At the r2SCAN molecular dynamics level, the recoil ejection of HfF from the surface of hydroxylated monoclinic HfO$_{2}$($\bar{1}$11) (2.3 terminal and 2.3 bridging OH per nm²) with OH replaced by F at 3.1 per nm² (22.6 eV kick of the HfF group as a whole away from the surface along its normal, attached through 5 Hf-O and 1 Hf-F bonds, Hf 1.85 Å below the topmost atom, 1.31 nm² cell at 0 K, one trajectory, fragment = kicked atoms with any co-departing ligands, minus dropped ones) (remark: may be off, as the trajectory didn't conserve energy well) shows a restoring force on the departing fragment at 113.8 fs of 3.83 eV/Å, a restoring force on the departing fragment at 148.3 fs of -1.25 eV/Å, a restoring force on the departing fragment at 179.8 fs of 1.94 eV/Å, a restoring force on the departing fragment at 214.3 fs of 2.27 eV/Å and a restoring force on the departing fragment at 256.3 fs of 1.99 eV/Å.